Q: What does PBEsol give for V4AlC2P (P-6m2)?
A: The elastic stiffness c33 is 360.2 GPa, the elastic stiffness c44 is 185.8 GPa, the isotropic Poisson ratio (VRH) is 0.205, the longitudinal sound velocity v$_{l}$ (polycrystalline) is 8.765 km/s, the S-wave velocity of the polycrystalline material is 5.338 km/s and the θ$_{D}$^el is 783.3 K.